Computed values

Within transition-state theory on r²SCAN+rVV10 (no better than guessing on published processes), the initial uptake of bis(cyclopentadienyl)dimethylhafnium after the inhibitor trimethoxy(propyl)silane (100 Pa; a full layer wherever it stays) on pristine W(110) compared with an amorphous Si3N4 surface carrying 4.3 NH2 and 4.3 NH groups per nm² (10 Pa precursor partial pressure) (remark: this method missed its lab check on sticking probabilities; first steps on ideal surfaces, not a film's selectivity; one patch of a glass that a learned potential made; the limits are for a further step that takes 1 s or no time; the slab has a lower form; this approach missed its lab check on selectivity) is found to have a lower limit of log10 of the uptake rate on W(110) over that on Si3N4 (150 °C) of -10.0 and a upper limit of log10 of the uptake rate on W(110) over that on Si3N4 (150 °C) of -5.4.
the gas-phase dissociative electron attachment e⁻ + RhOBr2 → RhOBr⁻ + Br was studied in r²SCAN-D4//ωB97X-D3(BJ) (remark: not checked against measurements), where its thermochemical threshold energy at 0 K equals 0.01 eV.
thermal ALD of TiSi on Si-terminated TiSi(210) (axes b < c < a) from TiI4, then SiH3N(CH3)2 (doses: 10 Pa for 2 s then 100 Pa for 10 s, with 5 s purges) was studied in a mean-field microkinetic model on r²SCAN+rVV10//rev-vdW-DF2 (worse than guessing on published processes) (remark: this model missed its lab check; saturation is unsure, as dense layers rebuild the surface; no growth of TiSi, with solid C favoured; that may be false, as this functional puts deposition too far uphill), where its net Si growth per cycle (400 °C) equals 0.00 atoms/nm² and its net Ti growth per cycle (400 °C) equals 0.00 atoms/nm².
an extra H atom in amorphous Cu50Zr50 (in one cell, at the highest saddle of the easiest endless path, with nearby atoms Cu 1.72, Zr 2.03, Zr 2.05, Zr 2.53 Å away, without zero-point energy) was studied in PBEsol on rescaled r²SCAN geometries (remark: the same calculation in r2SCAN missed its lab check on diffusion barriers; for H in metallic glasses such barriers are mostly above the measured ones; a learned potential made the glass), where its activation energy of permeation (per atom, from H2 gas) equals -0.33 eV and its activation energy of diffusion equals 0.61 eV.
Within rev-vdW-DF2//r²SCAN+rVV10, the reaction Ru(tmm)(CO)3 → C7H5O3Ru* + H* (by C-H scission; Ru(tmm)(CO)3 = tricarbonyl(trimethylenemethane)ruthenium) at a full inhibitor layer of pivalic acid (bound by tBuCOOH → C5H9O2* + ½ H2; 3.8 per nm²) on bare Ru(0001) surface (1.57 nm² supercell) (remark: not checked against measurements; the inhibitors move aside, over an unknown barrier; the top may be a constrained point on the way into the layer) is found to have a transition-state energy (relative to the separated reactants) of 1.40 eV and a shift of the transition-state energy by the inhibitor (inhibited less uninhibited surface, each at its best site) of 4.43 eV.
The reaction Ru(EtCp)2 → Ru(EtCp)* + EtCp* (Ru(EtCp)2 = bis(ethylcyclopentadienyl)ruthenium) on a-TiO2 with an OH site density of 4.1 sites/nm² (1.46 nm² supercell) was studied in r²SCAN+rVV10 (remark: not checked against measurements; one patch of a glass that a learned potential made), where its reaction energy (from the separated reactants to the adsorbed products, with the surface annealed) equals 0.53 eV.
Within PBEsol on rescaled r²SCAN geometries, a suspended (100)-oriented film, 1.9 nm in thickness, of ruthenium monosilicide (No. 221) (13-atomic-layer slab, Si termination on both surfaces, 300 K, current ∥ [010]) (remark: not checked against measurements) is found to have a ballistic conductance per width of 16.1 G₀/nm, a ballistic conductance per cross-sectional area of 0.660 ×10¹⁵ S/m², a ratio to the bulk's ballistic conductance per area of 1.45 and a ratio to the bulk's conductivity (at the same constant relaxation time) of 0.771.
Within non-spin-polarized r²SCAN+rVV10//rev-vdW-DF2, the reaction SiH2OCH(CH3)2* → CH3CH(CH3)O* + SiH2* on C54-TiSi2(131) (remark: the same calculation in rev-vdW-DF2 missed its lab check; these minima needn't be the lowest) is found to have a forward barrier from the local minimum just before the transition state of 0.266 eV and a reverse barrier from the local minimum just after the transition state of 0.400 eV.
Within RPBE on rescaled rev-vdW-DF2 geometries, substitutional S at the Ir site 0.3 Å below the Al/Ir-terminated IrAl(110) surface (S displaced from the lattice site after relaxation) (remark: the same calculation in rev-vdW-DF2 missed its lab check on pure metals; metastable, as the impurity lies lower away from the site) is found to have a substitution energy (S taken from gaseous H2S minus H2, Ir returned to solid Ir) of 0.44 eV and a segregation energy (from the like site 4.4 Å deep, negative if this site is favored) of -3.68 eV.
Within HSE06 (relaxed in HSE06), N on O's site in amorphous In-Ga-Zn oxide (In:Ga:Zn = 5:1:6) (mean over sites) (remark: a learned potential made the glass; not checked against measurements, and a related check on crystals missed; the RPA puts such levels lower in energy) is found to have a transition level below conduction band (+1/-1) of 0.52 eV.
the gas-phase dissociative ionization e⁻ + BF3(thf) → BF2(thf) + F⁺ + 2 e⁻ (thf: tetrahydrofuran) was studied in ωB97M-V//ωB97X-D3(BJ) (remark: not checked against measurements), where its thermochemical threshold energy at 0 K equals 24.96 eV.
The band of the Si-Cl stretch of Cl bonded to Si (mixed with the motion of the slab's own bonds; one mode per cell) at the reacting site before the step Cl* + H* → HCl(g) (at two bonded surface atoms (Si-Cl and Ge-H)) on Si(110) covered with hydrogen except at the reacting site (cell area 1.3 nm²) was studied in GGA-PBEsol, where its harmonic wavenumber equals 499 cm-1.
An O atom (bonded to 3 Ga; 3.71 Å from the defect) at interstitial H (charge -1; as a hydroxyl; nearest metals Ga at 2.4 Å, Zn at 2.5 Å, Zn at 2.5 Å, Ga at 2.8 Å and In at 3.0 Å) in amorphous 1:4:1 indium-gallium-zinc oxide was studied in HSE06 on r²SCAN geometries (remark: such values missed their lab check; a learned potential made the glass; it may ionize in a larger cell; metals trap two of the electrons, and in HSE06 such forms are almost never as stable as charge +1), where its quadrupole coupling C_Q of ¹⁷O equals 4.99 MHz.
the 180° domain wall on (11-20) in wurtzite MgTe (the armchair inversion boundary, at -3% biaxial strain across the polar axis) was studied in HSE06 on r²SCAN+rVV10 geometries (remark: not checked against measurements; small changes of the gap are unreliable), where its computed band gap (of a single domain, on the supercell's k-mesh) equals 3.3 eV, its computed band gap (with the walls, on the supercell's k-mesh) equals 3.3 eV, its valence band edge relative to a single domain's equals -0.01 eV and its conduction band edge relative to a single domain's equals 0.04 eV.
Within PBEsol ΔSCF on r²SCAN+rVV10 geometries, an N atom (in a molecule with no bond to the surface; bonded to 2 C and Si) of intact adsorbed SiMe2(NMe2)2 on α-cristobalite SiO2(101) with 4.9 single silanols per nm² (coverage 0.61 per nm²) (remark: its lab check passed, but had no case like this) is found to have a core-level N 1s binding energy (from the vacuum level of the adsorbate-free surface, calibrated to one measured line) of 404.05 eV.
Within scalar-relativistic MP2, a free pair of neutral krypton and strontium atoms (lowest potential curve found, separated-atom asymptote set to zero) (remark: not checked against measurements) is found to have an interaction energy (0.3 Å apart) of 8704.7 eV, an interaction energy (0.35 Å apart) of 5875.0 eV, an interaction energy (0.4 Å apart) of 4071.1 eV, an interaction energy (0.45 Å apart) of 2944.3 eV, an interaction energy (0.5 Å apart) of 2197.9 eV and an interaction energy (0.6 Å apart) of 1180.2 eV.
Within r²SCAN+rVV10, indium-doped wurtzite AlN (33.3% of cation sites) (fully relaxed, single Al32In16N48 SQS, single domain) (remark: this method missed its lab check) is found to have a piezoelectric constant d33 of 5.5 pm/V, a piezoelectric constant d31 of -2.6 pm/V, a piezoelectric constant d15 of -4.4 pm/V and a piezoelectric constant d33,f of a clamped film (along c) of 3.93 pm/V.
Within r2SCAN meta-GGA, Ag at the Si position (AgSi) in cobalt disilicide (No. 225) (rich conditions defined by equilibrium with the elemental solids or by vacancy formation energies falling to zero, other intermetallic or compound phases disregarded) (remark: not checked against measurements) is found to have a solution energy (Co-rich, Ag from bulk Ag) of 2.17 eV and a solution energy (Si-rich, Ag from bulk Ag) of 2.79 eV.
Within HSE06 hybrid DFT, LuPtGe (No. 62) (r²SCAN meta-GGA geometry, axes labelled c, a, b from longest to shortest) is found to have a ballistic conductance per area (across the (001) plane) of 0.319 ×10¹⁵ S/m², a ballistic conductance per area (across the (100) plane) of 0.390 ×10¹⁵ S/m², a ballistic conductance per area (across the (010) plane) of 0.554 ×10¹⁵ S/m², a ballistic conductance per area (across the (110) plane) of 0.506 ×10¹⁵ S/m², a ballistic conductance per area (across the (101) plane) of 0.365 ×10¹⁵ S/m² and a ballistic conductance per area (across the (011) plane) of 0.510 ×10¹⁵ S/m².
A Ga atom (neighbours O at 1.80, 1.80, 1.85 and 1.91 Å; nearest metal Zn at 2.98 Å; 2.42 Å from the defect) at interstitial H (charge +1; as a hydroxyl; nearest metals Ga at 2.4 Å, Zn at 2.5 Å, Ga at 3.2 Å, In at 3.3 Å and In at 3.6 Å) in amorphous 1:1:2 indium-gallium-zinc oxide was studied in HSE06 ΔSCF on r²SCAN geometries (remark: not checked against measurements; a learned potential made the glass; without the cell's charged background, about 0.2 eV higher per unit of positive charge), where its core-level Ga 2p binding-energy shift (relative to its element's mean in the defect-free film) equals 0.19 eV.
Within HSE06 on r²SCAN+rVV10 geometries, a 4-layer stack of WSe2 in AbA BcB CbC BaB stacking (sites lettered from the bottom, anions in capitals) (remark: not checked against measurements) is found to have a mean electrostatic potential at layer 2's atoms minus layer 1's (from the bottom) of -36.7 mV, a mean electrostatic potential at layer 3's atoms minus layer 2's (from the bottom) of -1.0 mV and a mean electrostatic potential at layer 4's atoms minus layer 3's (from the bottom) of -51.5 mV.
Zn on Ce's site in ceria (CeO2) (Fm-3m) was studied in HSE06 hybrid DFT, where its highest stable charge equals 4 e and its lowest stable charge equals -2 e.
A Ga atom (bonded to 4 O; 3.51 Å from the defect) at interstitial H (charge +1; as a hydroxyl; nearest metals Ga at 2.7 Å, In at 2.8 Å, In at 2.8 Å, In at 2.8 Å and Zn at 2.9 Å) in amorphous 3:1:2 indium-gallium-zinc oxide was studied in HSE06 on r²SCAN geometries (remark: such values missed their lab check; a learned potential made the glass; includes a lasting rearrangement of the glass), where its quadrupole coupling C_Q of ⁷¹Ga equals 28.1 MHz.
A surface O atom (bonded to H and Al, and to Al of the adsorbate; donating 2 H bonds to O; 0.2 Å above the adsorbate-free surface's top heavy atom) beside the adsorbed product of the step O-SiMe3* + AlMe3 → O-AlMe2* + SiMe4 (earlier: SiMe3(NMe2) binds at O-H and loses NMe2 as HNMe2) on surface-hydroxylated (0001) α-Al2O3 (areal density of bridging OH = 15.3 nm⁻²) (adsorption density 0.73 nm⁻²) was studied in PBEsol ΔSCF on r²SCAN+rVV10 geometries (remark: its lab check passed, but had no case like this; the product may have lower forms), where its core-level O 1s binding energy (from the vacuum level of the adsorbate-free surface, calibrated to one measured line) equals 536.12 eV and its core-level O 1s binding-energy shift (relative to the substrate's own line) equals 1.78 eV.
Cl migration by the interstitial mechanism in Pt (Fm-3m) was studied in PBEsol on rescaled r²SCAN geometries (remark: not checked against measurements; run without spin, though r2SCAN would give the crystal moments; the small cell strains the interstitial, raising its energy; the small cell strains the saddle, raising its energy), where its migration barrier for diffusion in three dimensions (without zero-point energy) equals 0.95 eV and its migration barrier for diffusion in three dimensions (with zero-point energy from r2SCAN) equals 0.92 eV.
O at the As position (OAs) in zinc-blende gallium arsenide (charge state -1, off-center O, free-carrier scattering neglected, defect concentration 1×10²⁰ cm⁻³) was studied in HSE06 (partly with r²SCAN force constants) + T-matrix and Boltzmann transport (remark: the same calculation in r2SCAN missed its lab check on dopants that give free carriers; from a small supercell, whose images affect the defect strongly), where its lattice thermal conductivity at 300 K (with only the defect's mass change) equals 39.5 W/(m K).
Within r²SCAN-D4//ωB97X-D3(BJ), gaseous SCl2 (name: sulfur dichloride) (remark: not checked against measurements) is found to have a vertical ionization energy of 9.28 eV, a vertical electron affinity of 0.47 eV and an anion vertical detachment energy of 3.40 eV.
Within HSE06 (partly with r²SCAN force constants) + T-matrix and Boltzmann transport, As at the O position (AsO) in wurtzite zinc oxide (charge-neutral paramagnetic centers with 1 unpaired electron, N_def = 1×10^20 cm^-3) (remark: the same calculation in r2SCAN missed its lab check; leaves out scattering by the defect's spin or reorientation; the longest shear waves are probably too slow) is found to have a mean phonon-defect scattering rate (0.5 THz) of 0.33 ns⁻¹ and a mean phonon-defect scattering rate (1 THz) of 6.6 ns⁻¹.
gaseous Ga2(C8H15N2)2(Et)4 in the saturated vapor over solid Ga2(C8H15N2)2(Et)4 (C8H15N2 has SMILES CCC(C)N=C1CCC[N-]1) (P21/c molecular solid, 2 f.u. in each primitive cell, hypothetical packing borrowed from the analogous aluminum compound) was studied in r²SCAN-D4//rev-vdW-DF2 (remark: the same calculation in rev-vdW-DF2 missed its lab check on differences between like compounds; melting and decomposition are ignored; this method overstates metal-organics' vapor pressures, on average over tenfold), where its mole fraction (at the temperature where the vapor pressure is 1 Torr) equals 8.4e-05.
Within harmonic transition-state theory on optB88-vdW//rev-vdW-DF2, the surface reaction CN(a) → C(a) + N(a) on the Rh(111) facet (remark: the same calculation in rev-vdW-DF2 missed its lab check on barriers) is found to have a log10 of the forward rate constant in s⁻¹ (200 °C) of -3.3, a log10 of the forward rate constant in s⁻¹ (300 °C) of -0.6, a log10 of the forward rate constant in s⁻¹ (400 °C) of 1.3 and a log10 of the backward rate constant in s⁻¹ (300 °C, per site at unit coverages) of -2.8.
W at the Si position (WSi) in zinc-blende silicon carbide (energetically preferred configuration in each charge state) was studied in r2SCAN meta-GGA (remark: not checked against measurements), where its relaxation volume (charge +1, Fermi level at the valence band top) equals 6.7 Å³, its relaxation volume (charge +1, Fermi level at the conduction band bottom) equals 6.2 Å³, its slope of the formation energy with tensile biaxial strain in the (001) plane (charge +1, Fermi level at the valence band top, minimum over orientations) equals -146 meV/%, its slope of the formation energy with tensile biaxial strain in the (001) plane (charge +1, Fermi level at the valence band top, maximum over orientations) equals -90 meV/%, its slope of the formation energy with tensile strain under uniaxial stress along [110] (charge +1, Fermi level at the valence band top, minimum over orientations) equals -78 meV/% and its slope of the formation energy with tensile strain under uniaxial stress along [110] (charge +1, Fermi level at the valence band top, maximum over orientations) equals -48 meV/%.
Within r²SCAN+rVV10//rev-vdW-DF2, the reaction MoO(OH)Br2* → MoOBr2* + OH* on Si-terminated tetragonal MoSi2(112) (remark: the same calculation in rev-vdW-DF2 missed its lab check; the surface itself rearranges) is found to have an activation barrier from the adsorbed reactant of 0.12 eV.